Compound & Space group & Method & Result \\
\hline
GeNSc$_{3}$ & P4/mbm & r2SCAN meta-GGA & μ_Ge -0.04 Bohr magnetons \\
Al$_{6}$Cu$_{4}$La & P$\bar{6}$m2 & r2SCAN meta-GGA & average Bader charge of La 1.36 e; average Bader charge of Cu -2.09 e; average Bader charge of Al 1.17 e \\
Ba2BiMgO6 & Fm-3m & r2SCAN meta-GGA & average Bader charge of Ba 1.59 e; average Bader charge of Bi 2.60 e; average Bader charge of Mg 1.77 e; average Bader charge of O -1.26 e \\
CsCl-type rubidium bromide & - & r2SCAN+rVV10 & elastic modulus c$_{11}$ 40.8 GPa; elastic modulus c$_{12}$ 9.1 GPa; elastic modulus c$_{44}$ 9.9 GPa \\